## Hf2Te3 [No. 148], (11-20) surface, 10.3 Å film
MS-PBEl results
electronic density of states near the Fermi level (within about 0.2 eV): 0.437 states/eV per atom

## Cs2Se4SrZn2 [No. 12], (010) surface, 4.2 Å film
r2SCAN results
conduction band minimum below the vacuum level: 2.1 eV

## Ga [No. 63], (110) surface, 10.5 Å film
SOGGA results
remark: doubtful: it includes the strain energy of another functional's geometry
E_surf: 0.7 J m⁻²
expt.: Ga (Cmce): mean surface energy 0.77 J/m² (293 K)

## BeMgP4Si2 [No. 82]
PBEsol results
directional harmonic mean hole mass ⟨1/mh*⟩⁻¹: 0.368 m_0

## Hf3TiS5Se3, neutral Se vacancy (site 3 of 3) in a sheet, 36-atom cell
r2SCAN results
remark: doubtful
valence band maximum below the vacuum level: 5.3 eV

## CdSeTe4Zn4 [No. 160], (11-20) surface, 8.6 Å film
PET-OMat-S+D3(BJ) (machine-learned potential) results
E_surf: 0.4 J m⁻²

## Hf4ZrCo5 [P4/mmm], (110) surface, 4.4 Å film
HSE06 results
remark: doubtful
electronic density of states near the Fermi level (within about 0.2 eV): 0.534 states/eV per atom
highest spin magnetic moment among all atomic sites: 1.472 Bohr magnetons

## La2ScY [No. 160], (11-20) surface, 3.5 Å film
r2SCAN+SOC results
remark: doubtful: it includes the strain energy of another functional's geometry
E_surf: 1.0 J m⁻²

## In2RuY6 [No. 157], Sn incorporated on the In sublattice, 1 in 6
r2SCAN results
ΔE_sub: -0.9 eV

## Sr4Pd8Bi3Sb [Fmm2]
r2SCAN+SOC results
remark: doubtful: it includes the strain energy of another functional's geometry
excess enthalpy over a mechanical mixture of Pmmn SrPd2Bi and Pmmn SrPd2Sb: 0.215 meV atom⁻¹

## BaPdSr3 [No. 36]
PBEsol results
E_form: -0.3 eV/atom

## Pt3Se10Ti2 [No. 12], isolated sheet, 2 layers
HSE12 results
valence band maximum below the vacuum level: 5.6 eV

## As2BaIr2 [No. 139], (100) surface, 6.1 Å film
HSE06 results
remark: doubtful: it includes the strain energy of another functional's geometry
E_surf: 1.1 J m⁻²

## Bi2La3Se, thin film exposing the (10-10) face, about 12 Å thick (on the ordered crystal's own axes)
LDA results
electronic density of states near the Fermi level (within about 0.2 eV): 0.686 states/eV per atom

## Ir3LaRh2 [No. 65]
MACE-MPA-0 (machine-learned potential) results
volume per atom: 18 Å³/atom

## Se3Zr [No. 11], isolated sheet, 2 layers
LDA results
conduction band minimum below the vacuum level: 5.1 eV

## InO4V-I, P incorporated on the O sublattice (site 1 of 5), 1 in 32
HSE06 results
calculated width of the largest electronic gap close to EF: 2.129 eV
calculated gap between the highest occupied and lowest unoccupied levels: 1.396 eV
total spin moment per cell: 1 Bohr magnetons
highest spin magnetic moment among all atomic sites: 0.384 Bohr magnetons

## CaPS3 [No. 14], Sb incorporated on the S sublattice (site 2 of 3), 1 in 24
r2SCAN results
total spin moment per cell: 1 Bohr magnetons

## GeHgSe [No. 156], Ga incorporated on the Hg sublattice, 11.1% Ga
r2SCAN results
electronic density of states near the Fermi level (within about 0.4 eV): 0.170 states/eV per atom

## Co2N [No. 162]
WC results
electronic density of states near the Fermi level (within about 0.2 eV): 0.956 states/eV per atom

## Al3Fe4Mn [No. 123], Cd incorporated on the Al sublattice (8-fold site), 1 in 12
PBEsol results
remark: doubtful
electronic density of states near the Fermi level (within about 0.4 eV): 1.043 states/eV per atom
electron spin polarization in an energy window around EF: -10.34 %
total spin moment per cell: 22.03 Bohr magnetons

## Al6Mn [No. 63], Cr incorporated on the Mn sublattice, 1 in 4
PBEsol results
ΔE_sub: 0.7 eV

## CoH3Lu [No. 63], neutral Co vacancy, 30-atom cell
HISS results
electronic density of states near the Fermi level (within about 0.4 eV): 0.061 states/eV per atom
electron spin polarization in an energy window around EF: 39.33 %
total spin moment per cell: 7 Bohr magnetons
highest spin magnetic moment among all atomic sites: 1.482 Bohr magnetons

## AsSb3Sc6Se2 [No. 12]
r2SCAN+D3(BJ) results
volume per atom: 22 Å³/atom

## NbAsO5 [P4/n], (100) surface, 9.9 Å film
PBEsol results
valence band maximum below the vacuum level: 7.7 eV

## Al4AsGa2N5 [No. 8]
r2SCAN results
electronic density of states near the Fermi level (within about 0.4 eV): 0.031 states/eV per atom

## CdN2Si [No. 33], (010) surface, 16.7 Å film
PBEsol results
valence band maximum below the vacuum level: 5.7 eV

## Y2PdAu3Zn10 [Cm]
PBEsol results
E_form: -0.4 eV/atom

## AsCsNa2 [No. 59], Cd incorporated on the Na sublattice, 1 in 16
r2SCAN results
length of lattice vector a: 5.070 Å
cell length c: 7.670 Å
average distance from the dopant site to its 6 nearest neighbors: 3.022 Å
relative change in volume per atom: -0.252 %

## MgO [No. 186], (11-20) surface, 6.5 Å film
LDA results
valence band maximum below the vacuum level: 5.9 eV
expt.: MgO (Fm-3m): ionisation energy 6.7 eV (MIES)

## O8Sb2SrZr [No. 65]
TM results
E_form: -2.3 eV/atom

## CsCl-type InPd, Nb incorporated on the In sublattice, 1 in 16
r2SCAN results
length of lattice vector a: 3.267 Å
average distance from the dopant site to its 8 nearest neighbors: 2.765 Å
relative change in volume per atom: -0.069 %